Simulation summary

When Ti3Au2Al (P4/mmm) is calculated with DFT (r2SCAN), the permittivity at 633 nm (ε1) is 0.38 and the permittivity at 633 nm (ε2) is 17.
When Sc5Ru6Sn (Cmmm) is calculated with DFT (r2SCAN), the permittivity at 633 nm (ε1) is 6.4 and the permittivity at 633 nm (ε2) is 10.
When Tl3YSn2Se6 (C2/m) is calculated with r2SCAN+rVV10, the permittivity at 633 nm (ε1) is 11 and the permittivity at 633 nm (ε2) is 7.4.
We ran DFT (r2SCAN) on YZrAs2 (R-3m) and found that its permittivity at 633 nm (ε1) is 6.6 and its permittivity at 633 nm (ε2) is 8.5.
When Ca2Pt4CuSi3 (P-4m2) is calculated with DFT (r2SCAN), the permittivity at 633 nm (ε1) is -7.0 and the permittivity at 633 nm (ε2) is 13.
We ran DFT (r2SCAN) on Y3IrAu2Zn3 (P-62m) and found that its permittivity at 633 nm (ε1) is -6.6 and its permittivity at 633 nm (ε2) is 14.
We ran DFT (r2SCAN) on Ca2Rh5AgB2 (P4/mbm) and found that its permittivity at 633 nm (ε1) is 0.13 and its permittivity at 633 nm (ε2) is 21.
When HfIrPt2 (P4/mmm) is calculated with DFT (r2SCAN), the permittivity at 633 nm (ε1) is 10 and the permittivity at 633 nm (ε2) is 23.
When RhIr2 (P-3m1) is calculated with DFT (r2SCAN), the permittivity at 633 nm (ε1) is -28 and the permittivity at 633 nm (ε2) is 38.
We ran DFT (r2SCAN) on CaLaPd4Ga2 (P-6m2) and found that its permittivity at 633 nm (ε1) is -5.1 and its permittivity at 633 nm (ε2) is 8.2.
We ran DFT (r2SCAN) on Ba3Ga4Al2 (C2/m) and found that its permittivity at 633 nm (ε1) is 4.3 and its permittivity at 633 nm (ε2) is 16.
We ran DFT (r2SCAN) on Ca8CuGa2 (C2/m) and found that its permittivity at 633 nm (ε1) is -5.1 and its permittivity at 633 nm (ε2) is 12.
When Ti6CTe (R-3m) is calculated with DFT (r2SCAN), the permittivity at 633 nm (ε1) is 6.7 and the permittivity at 633 nm (ε2) is 26.
We ran r2SCAN+rVV10 on RhTiTe4 (C2/m) and found that its permittivity at 633 nm (ε1) is 7.1 and its permittivity at 633 nm (ε2) is 16.
We ran DFT (r2SCAN) on HfNbCu2Si4 (P4mm) and found that its permittivity at 633 nm (ε1) is 4.7 and its permittivity at 633 nm (ε2) is 33.
We ran r2SCAN+rVV10 on La4GeS3 (I4/mmm) and found that its permittivity at 633 nm (ε1) is 1.9 and its permittivity at 633 nm (ε2) is 6.8.
We ran DFT (r2SCAN) on Ba2Pt6GaGe (R-3m) and found that its permittivity at 633 nm (ε1) is 2.1 and its permittivity at 633 nm (ε2) is 17.
We ran DFT (r2SCAN) on Ca3NiAu (C2/m) and found that its permittivity at 633 nm (ε1) is -7.1 and its permittivity at 633 nm (ε2) is 9.3.
When La2RhGa8 (P4/mmm) is calculated with DFT (r2SCAN), the permittivity at 633 nm (ε1) is -7.2 and the permittivity at 633 nm (ε2) is 26.
When SrMgAg4Zn2 (R-3m) is calculated with DFT (r2SCAN), the permittivity at 633 nm (ε1) is -15 and the permittivity at 633 nm (ε2) is 8.1.
We ran DFT (r2SCAN) on BaCuZnGa (R3m) and found that its permittivity at 633 nm (ε1) is -6.1 and its permittivity at 633 nm (ε2) is 14.
We ran DFT (r2SCAN) on BaCu2Sn2 (C2/m) and found that its permittivity at 633 nm (ε1) is 6.5 and its permittivity at 633 nm (ε2) is 16.
We ran DFT (r2SCAN) on Ca6PdIn5 (Immm) and found that its permittivity at 633 nm (ε1) is -6.4 and its permittivity at 633 nm (ε2) is 9.2.
When Sr2GaSn (Amm2) is calculated with DFT (r2SCAN), the permittivity at 633 nm (ε1) is 5.5 and the permittivity at 633 nm (ε2) is 18.